DFT results

At the LAK on r2SCAN geometries level, an O atom (bonded to 1 In, 2 Ga and 1 Zn; 2.44 Å from the defect) at interstitial H (charge -1; as H on metal; nearest metals Ga at 1.7 Å, Zn at 1.9 Å, Ga at 2.4 Å, Ga at 2.6 Å and Ga at 3.2 Å) in amorphous InGaZnO4 (cooled at 3 K/ps) (remark: such values missed their lab check; a learned potential made the glass; usually not the lowest form at this charge) shows a C_Q (e²qQ/h) of ¹⁷O of 0.73 MHz.